DFT results

LCBOP (force field) run on C (Fd-3m) (remark: doubtful: it includes the strain energy of another functional's geometry) finished: energy relative to the R-3m (form 1) phase = 24.78 meV atom⁻¹